crystal  symmetry  functional  stiffness coefficient c24 [GPa]  stiffness coefficient c25 [GPa]  stiffness coefficient c26 [GPa]  stiffness coefficient c34 [GPa]  stiffness coefficient c35 [GPa]  stiffness coefficient c36 [GPa]
Sb11S18  P1, triclinic  r2SCAN+rVV10  -1.9  0.7  -13.5  -0.5  10.9  -4.7